Simulation summary

Calculations on a F substitutional on O next to an Al substitutional on Zr (F_{O}–Al_{Zr}) in hafnium zirconium oxide HfZrO4 (space group Pc) (-2 charge state, polar o-phase, Hf and Zr ordered on alternate (001) planes, O site with O–Zr = 2.04–2.16 Å (×2) and O–Hf = 2.13 Å (×1)) with r²SCAN (remark: such values missed their lab check, which had only other elements) yield an initial-state Zr 3d binding-energy shift from the perfect crystal (one atom 3.1 Å from the defect's centre) of -1.22 eV, an initial-state Hf 4f binding-energy shift from the perfect crystal (one atom 3.2 Å from the defect's centre) of 0.03 eV, an initial-state Hf 4f binding-energy shift from the perfect crystal (one atom 3.5 Å from the defect's centre) of -0.76 eV, an initial-state Hf 4f binding-energy shift from the perfect crystal (one atom 3.6 Å from the defect's centre) of -0.45 eV, an initial-state Zr 3d binding-energy shift from the perfect crystal (one atom 3.8 Å from the defect's centre) of -0.54 eV and an initial-state Zr 3d binding-energy shift from the perfect crystal (one atom 4.3 Å from the defect's centre) of -0.91 eV.